Computed values

DFT-PBEsol gives hexagonal ordered Zn0.75Mg0.25 in P63/mmc, #194 (at the lattice parameters of Zn3Al) an e-ph resistivity at room temperature (I ∥ ab) of 8.692 micro-ohm cm, a phonon contribution to the c-axis resistivity at room temperature of 7.471 micro-ohm cm, a λ of 0.467 and an electron mean free path at room temperature of 11.56 nm.
LAK gives tetragonal LiFeI4 in I-4, #82 (remark: not the ground state) a net magnetic moment μ of 0.83 Bohr magnetons per atom.
RS-DDH predicts that rhombohedral Y2Sc2AlN5 in R-3m, #166 has a calculated E_gap of 0.99 eV.
hybrid DFT (HSE06) predicts that rhombohedral CrAlGa3 in R-3m, #166 has a Hill-averaged shear modulus GH of 76.03 GPa, an E_VRH of 182.8 GPa, a highest Γ-point phonon frequency of the simulation cell of 424.6 cm^-1, a Poisson's ratio (Hill) of 0.202, a longitudinal sound velocity vl (polycrystalline) of 6.118 km s⁻¹ and a speed of sound (shear waves, polycrystal) of 3.738 km s⁻¹.